Task: estimate the r2SCAN+rVV10 on r2SCAN geometries result for the recoil ejection of Br from the surface of hydrogen-terminated silicon (100)-(2×1) with singly capped dimer atoms and 6.8 × 10¹⁴ cm⁻² of bromine in place of hydrogen (outermost Br coordinated to 1 Si of the surface, kicked straight out along the normal, lateral cell area 1.18 nm², 0 K) (remark: the same calculation in r2SCAN missed its lab check on differences between elements' cohesive energies).
Answer: unrelaxed removal energy of neutral Br (all atoms fixed) 3.69 eV